Co1 Na1 O2 (Pmmn, orthorhombic) | r²SCAN (remark: doubtful: it includes the strain energy of another functional's geometry) | enthalpy of formation: -1.44 eV atom⁻¹
Pb2TiRuO6 (I4/m), +1.6% uniaxial strain along [001] | r²SCAN | unit-cell edge length a: 5.533 angstrom | c lattice constant: 8.040 angstrom | density ρ: 8.895 g cm⁻³ | nearest-neighbor distance averaged over all atoms: 2.110 angstrom | smallest first-neighbour distance of oxygen: 1.957 angstrom | longest O–neighbour distance in the first coordination sphere: 2.012 angstrom
As2 Nb1 (C2/m, monoclinic) | GGA-PBE (remark: doubtful: it includes the strain energy of another functional's geometry) | enthalpy of formation: -0.54 eV atom⁻¹
wurtzite ZnS, -1.2% uniaxial deformation along [11-20] | PET-OMAD-S (machine-learned potential) | strain energy: 0.840 meV/atom | uniaxial stress σ (positive in tension): -1.179 GPa